NO/Ni2Al3(10-11) adlayer system with Al termination, 1.21 nm² cell; r2SCAN+rVV10//rev-vdW-DF2 (remark: not checked against measurements; may be too high, as it was run without spin); mean energy of adsorption per adsorbed species at 0.8 nm⁻² (more negative = stronger binding, zero = unbound): -4.41 eV; mean energy of adsorption per adsorbed species at 4.1 nm⁻² (more negative = stronger binding, zero = unbound): -4.33 eV; mean energy of adsorption per adsorbed species at 9.1 nm⁻² (more negative = stronger binding, zero = unbound): -3.84 eV
θ-CuAl2(101) (Al/Cu termination) with a CO adlayer, 1.41 nm² cell; optB88-vdW//rev-vdW-DF2 (remark: not checked against measurements; at best metastable in rev-vdW-DF2; a forced packing, past saturation); mean energy of adsorption per adsorbed species at 15.6 nm⁻² (more negative = stronger binding, zero = unbound): -0.53 eV
CH2CHCHCH2 on Ir(100), 1.19 nm² cell; optB88-vdW//rev-vdW-DF2; mean energy of adsorption per adsorbed species at 0.8 nm⁻² (more negative = stronger binding, zero = unbound): -2.94 eV; mean energy of adsorption per adsorbed species at 1.7 nm⁻² (more negative = stronger binding, zero = unbound): -2.90 eV; mean energy of adsorption per adsorbed species at 2.5 nm⁻² (more negative = stronger binding, zero = unbound): -2.81 eV; mean energy of adsorption per adsorbed species at 3.4 nm⁻² (more negative = stronger binding, zero = unbound): -2.74 eV